Ti6CrFe5 (Immm); r²SCAN; saturation magnetisation μ_0M_s 0.30 T; spin polarization ratio at the Fermi level -4 %
CInTi2 MAX phase; r²SCAN; D(EF) 0.28 per eV per atom